Computed values

Task: estimate the r2SCAN result for CsYbS2 (space group P63/mmc) (remark: 4f levels left out).
Answer: shear modulus (VRH average) 29.18 GPa, E_VRH 72.81 GPa, single-crystal elastic constant C11 88.38 GPa, single-crystal elastic constant C12 28.65 GPa and single-crystal elastic constant C13 25.28 GPa

Task: estimate the SevenNet-l3i5 (machine-learned potential) result for Zr5Ru4Co (space group P4/mmm).
Answer: shear modulus (VRH average) 31.90 GPa, E_VRH 90.19 GPa, single-crystal elastic constant C11 229.3 GPa, single-crystal elastic constant C12 148.2 GPa, single-crystal elastic constant C13 147.0 GPa and single-crystal elastic constant C33 224.0 GPa

Task: estimate the PET-OMat-S (machine-learned potential) result for V2CoSn (space group Immm).
Answer: shear modulus (VRH average) 70.74 GPa, E_VRH 184.9 GPa, VRH Poisson's ratio 0.307, speed of sound (longitudinal, polycrystalline) 5.582 km/s, aggregate shear-wave velocity V_S 2.947 km/s and θ_D^el 404.6 K

Task: estimate the MACE-MPA-0 (machine-learned potential) result for Zr2Ta5 (space group I4/mmm).
Answer: shear modulus (VRH average) 31.75 GPa, E_VRH 88.41 GPa, single-crystal elastic constant C11 157.8 GPa, single-crystal elastic constant C12 117.8 GPa, single-crystal elastic constant C13 123.3 GPa and single-crystal elastic constant C33 194.8 GPa

Task: estimate the MACE-MPA-0 (machine-learned potential) result for Co3Pd2Ge3 (space group P3m1).
Answer: shear modulus (VRH average) 33.36 GPa, E_VRH 91.90 GPa, single-crystal elastic constant C11 146.2 GPa, single-crystal elastic constant C12 90.80 GPa, single-crystal elastic constant C13 116.7 GPa and single-crystal elastic constant C33 242.0 GPa

Task: estimate the MACE-MPA-0 (machine-learned potential) result for Pd4In2SnSb (space group Pm) (remark: doubtful: it relaxed to a cell whose proportions differ from the given one's by over 8%).
Answer: shear modulus (VRH average) 24.67 GPa, E_VRH 66.60 GPa, VRH Poisson's ratio 0.350, speed of sound (longitudinal, polycrystalline) 3.360 km/s, aggregate shear-wave velocity V_S 1.615 km/s and θ_D^el 200.3 K

Task: estimate the SevenNet-0 (machine-learned potential) result for Pb2SnS3 (space group Immm) (input structure: Imm2).
Answer: shear modulus (VRH average) 21.04 GPa, E_VRH 55.31 GPa, VRH Poisson's ratio 0.315, speed of sound (longitudinal, polycrystalline) 3.432 km/s, aggregate shear-wave velocity V_S 1.785 km/s and θ_D^el 199.8 K

Task: estimate the PBEsol result for UPt4Ag (space group F-43m).
Answer: shear modulus (VRH average) 103.0 GPa, E_VRH 268.1 GPa, single-crystal elastic constant C11 327.2 GPa, single-crystal elastic constant C12 173.7 GPa, single-crystal elastic constant C44 125.4 GPa and VRH Poisson's ratio 0.301

Task: estimate the MACE-MPA-0 (machine-learned potential) result for Ir3Co4Ni (space group P4mm).
Answer: shear modulus (VRH average) 128.2 GPa, E_VRH 329.4 GPa, single-crystal elastic constant C11 454.8 GPa, single-crystal elastic constant C12 125.3 GPa, single-crystal elastic constant C13 198.3 GPa and single-crystal elastic constant C33 342.5 GPa

Q: What does MACE-MPA-0 (machine-learned potential) give for LaY2RhPd2Si3 (space group Amm2)?
A: The shear modulus (VRH average) is 40.44 GPa, the E_VRH is 106.6 GPa, the VRH Poisson's ratio is 0.318, the speed of sound (longitudinal, polycrystalline) is 4.725 km/s, the aggregate shear-wave velocity V_S is 2.443 km/s and the θ_D^el is 302.4 K.

Q: What does PET-OMAD-S (machine-learned potential) give for Cu4Cd3GeBi4 (space group P-43m)?
A: The shear modulus (VRH average) is 16.40 GPa, the E_VRH is 45.49 GPa, the single-crystal elastic constant C11 is 98.51 GPa, the single-crystal elastic constant C12 is 51.24 GPa, the single-crystal elastic constant C44 is 12.79 GPa and the VRH Poisson's ratio is 0.387.

Task: estimate the PET-OMat-S (machine-learned potential) result for Sc2Rh4ZnPb (space group R-3m).
Answer: shear modulus (VRH average) 60.13 GPa, E_VRH 158.3 GPa, single-crystal elastic constant C11 235.7 GPa, single-crystal elastic constant C12 105.6 GPa, single-crystal elastic constant C13 93.30 GPa and single-crystal elastic constant C33 237.8 GPa